First-principles data

H/Si(110), reaction GeH3SiH3(g) + H* → SiH3* + GeH4(g) (exchange with a surface group; the molecule's Si atom gives one of its own H atoms to the leaving group, and takes the surface's) at a surface Si atom, 1.25 nm² supercell
functional: HSE06-D3(BJ)//r2SCAN+rVV10 with a CCSD(T) cluster correction
remark: not checked against measurements
activation barrier (from the adsorbed state): 2.13 eV
transition-state energy (relative to the separated reactants): 1.80 eV
reverse barrier (from the adsorbed products): 2.13 eV
overall barrier (largest rise from any state to a later one, desorption included): 2.13 eV

α-cristobalite SiO2(101) with 4.9 single silanols per nm², etch step (*O)2TiF2 + HF(g) + H2O(g) → (*O)TiF3 + *OH + H2O(g) (HF breaking the Ti-O back bond, with H2O as the proton's relay; once the site has reacted with 1 HF; Ti in place of the reacting Si atom; the site also has a dative bond to *OH), 1.63 nm² cell
functional: rev-vdW-DF2//r2SCAN+rVV10
remark: r2SCAN+rVV10 missed its lab check on barriers
activation barrier (from the adsorbed state): 0.65 eV
transition-state energy (relative to the separated reactants): -0.61 eV
reverse barrier (from the adsorbed products): 0.22 eV
overall barrier (largest rise from any state to a later one, desorption included): 0.87 eV